Computed values

We ran r²SCAN on Zr$_{5}$Si$_{4}$ in P6$_{3}$/mcm and found that its shear modulus is 92.4 GPa, its Young's modulus is 226 GPa, its Poisson ratio is 0.22, its density is 5.71 g/cm³, its hydrostatic bulk modulus is 135 GPa and its universal anisotropy index is 0.02. Experimentally, Zr5Si4 (P41212) has a density of 5.682 g/cm³ (X-ray).
We ran r²SCAN on Zr$_{2}$MoGe$_{2}$ in P4/mbm and found that its volume is 18 Å³/atom.
When MgPt$_{4}$CuAl$_{2}$ in R-3m is calculated with r²SCAN, the width of hyperbolic range is 0.00 eV and the mean interband ε2 from 800 to 2500 nm is 14.
When Ti$_{4}$RhPd in Cmmm is calculated with r²SCAN, the field gradient Vzz (Rh) is -6.06 ×10²¹ V/m², the field gradient's asymmetry (Rh) is 0.03, the field gradient Vzz (Pd) is -5.49 ×10²¹ V/m², the field gradient's asymmetry (Pd) is 0.01, the quadrupole coupling size (Pd) is 87.7 MHz and the highest NQR line (Pd) is 26.3 MHz.
We ran r2SCAN+SOC on C$_{17}$H$_{17}$ClN$_{2}$O$_{3}$ in P-1 and found that its valence spin splitting is 0.00 meV, its valence spin splitting coefficient α is 0.00 eV Å, its conduction spin splitting is 0.00 meV and its conduction spin splitting coefficient α is 0.00 eV Å.
We ran HSE on LiGaF4 in Cmmm and found that its calculated least direct gap is 8.16 eV and its calculated band gap with spin-orbit coupling is 8.16 eV.
We ran r²SCAN on Mg$_{6}$Ir$_{2}$Au in P-3m1 and found that its resistivity times mean free path along worst axis is 16.6 ×10⁻¹⁶ Ω m².
We ran r²SCAN on YZn$_{5}$ in P6$_{3}$/mmc and found that its resistivity times mean free path along worst axis is 29.5 ×10⁻¹⁶ Ω m².
We ran r²SCAN on Cm(BF$_{4}$)$_{3}$ in P6$_{3}$/m and found that its electron density of states mass is 27 m_e, its effective density of conduction states at 300 K is 3.6e+21 per cm³, its distance to the next conduction band of its spin is 0.00 eV, its distance to the conduction bottom of the other spin is 2.86 eV, its hole density of states mass is 38 m_e and its effective density of valence states at 300 K is 5.9e+21 per cm³.
When ZrW$_{4}$Mo$_{5}$ in P4/mmm is calculated with r²SCAN, the formation energy is 0.0 eV/atom.
When Sr$_{2}$Sc$_{2}$Bi$_{2}$As in I4/mmm is calculated with r2SCAN+rVV10, the elastic constant (C11) is 120 GPa, the elastic constant (C12) is 19.1 GPa, the elastic constant (C13) is 12.4 GPa, the elastic constant (C33) is 98.7 GPa, the elastic constant (C44) is 16.2 GPa and the elastic constant (C66) is 24.2 GPa.
We ran r2SCAN+U on ZnFe(O$_{2}$)F$_{5}$ in Imma and found that its elastic constant (C11) is 142 GPa, its elastic constant (C12) is 55.1 GPa, its elastic constant (C13) is 15.0 GPa, its elastic constant (C22) is 132 GPa, its elastic constant (C23) is 24.7 GPa and its elastic constant (C33) is 19.0 GPa.
When Y$_{6}$Si$_{2}$TeS$_{3}$ in C2/m is calculated with r²SCAN, the elastic constant (C46) is -10.5 GPa.
We ran r²SCAN on AgCrTiS4 in I212121 and found that its Neel temperature is 59 K, its mean field temperature is 114 K, its Curie Weiss temperature is 65 K, its magnon bandwidth is 38 meV, its fastest magnon speed is 4.5 km/s and its slowest magnon speed is 2.3 km/s.
When BaAl$_{2}$Te$_{4}$ in I422 is calculated with HSE, the calculated band gap is 2.2 eV.
We ran r2SCAN+rVV10 on C$_{12}$H$_{10}$Dy$_{2}$O$_{16}$ in P-1 (remark: 4f levels left out) and found that its energy above hull is 85 meV/atom and its density is 3.12 g/cm³.